r2SCAN+rVV10 gives YScHfSe5 [P2/c] a calculated E_g^dir of 0.82 eV. r2SCAN+U predicts that LiCrB₂O₅(OH) [C2] has a magnetization M of 0.18 Bohr magnetons per atom.